r²SCAN run on monoclinic AuV (No. 11) finished: bulk modulus = 171 GPa
r²SCAN run on orthorhombic Au4HfScSi2 (No. 38) finished: bulk modulus = 149 GPa
PBEsol run on Na2LiMnH6 (P-3m1) finished: bulk modulus = 18 GPa
HSE06 run on cubic perovskite sodium tantalate finished: bulk modulus = 219 GPa
LDA run on tetragonal InFe2Zr (No. 123) finished: bulk modulus = 179 GPa
EAM (force field) run on tetragonal CuAg7 (No. 139) finished: bulk modulus = 112 GPa
PBEsol run on cubic Nb3Ta5 (No. 229) finished: bulk modulus = 199 GPa
MACE-MPA-0 (machine-learned potential) run on FePd8Cu2 (C2/m) finished: bulk modulus = 155 GPa
PBEsol run on orthorhombic SnSc4Se3 (No. 65), fixed Sc4GeSe3 cell finished: bulk modulus = 100 GPa
r²SCAN run on tetragonal Ni2MnNb (No. 139) finished: bulk modulus = 175 GPa
PET-OMat-S (machine-learned potential) run on monoclinic Zn3BeSSe3 (No. 8) finished: bulk modulus = 62 GPa
PET-MAD-S 1.6 (machine-learned potential) run on Sc2Ti2BiSb (I4mm) finished: bulk modulus = 72 GPa